| Compound | Symmetry | System | Method | Strain energy E_s [meV per atom] | Axial stress under uniaxial loading (tensile positive) [GPa] |
|---|---|---|---|---|---|
| Ca2SnTe3 | Immm | +1% uniaxial deformation along [010] | r²SCAN | 0.968 | 0.929 |